Within r²SCAN, orthorhombic In2GaSb3 [Imm2] is found to have a unit cell dimension a of 4.535 Å, a cell length b of 13.60 Å, a unit-cell edge length c of 6.419 Å, a density of 5.574 g cm⁻³, an average nearest-neighbor distance of 2.720 Å and a shortest interatomic distance d_min of 2.658 Å.